Simulation summary

We ran HSE06 on Ti4C3N (Pm-3m) and found that its formation energy is -1.28 eV per atom.
When Sn4Ge7Si (P3m1) is calculated with MS2 (remark: doubtful: it includes the strain energy of another functional's geometry), the formation energy is 0.11 eV per atom.
When AlRh2Ba2 (R-3m) is calculated with r2SCAN, the formation energy is -0.51 eV per atom.
We ran MACE-MPA-0 (machine-learned potential) on HfZrV2Ge2 (I4mm) and found that its formation energy is -0.63 eV per atom.
We ran PBEsol on CsAuZrF6 (C2) and found that its formation energy is -2.73 eV per atom.
When AlBiO3 (C2/m) is calculated with PBEsol, the formation energy is -2.11 eV per atom.
When IrTi5 (P4/mmm) is calculated with vdW-DF-cx (remark: doubtful: it includes the strain energy of another functional's geometry), the formation energy is -0.33 eV per atom.
When SnSi5Ge4 (Imm2) is calculated with r2SCAN-L (remark: doubtful: it includes the strain energy of another functional's geometry), the formation energy is 0.06 eV per atom.